At the ωB97M-V/SMD//B3LYP-D4 level, the 2nd TS of Hf-O scission in HfO2 wet etching (etchant H3PO4, water solvent, cluster model Hf(OH)3-OHf(OH)3) (2 further explicit waters, etchant at 1 mol/L, a path on which the metal first binds the new group; at this point: H transfer) shows a Wiberg bond index (WBI) for the Hf-O bond to the departing group of 0.82, a partial charge on the central Hf from IAO population analysis of 1.73 e and a leaving O atom charge (IAO) of -0.83 e.

At the ωB97M-V/SMD//B3LYP-D4 level, the first transition state in the aqueous cleavage of the Hf-O bond of Hf(OH)3-OTi(OH)3 (a cluster model of doped or mixed HfO2) by H2O2 (keeping its O-O bond) (3 further explicit waters, etchant at 1 mol/L, a path on which the metal first binds the new group; at this point: Hf-O forms) shows a Wiberg bond index (WBI) for the Hf-O bond to the departing group of 0.69, a partial charge on the central Hf from IAO population analysis of 1.79 e, a leaving O atom charge (IAO) of -0.78 e and a Wiberg bond index of the forming Hf–O bond of 0.06.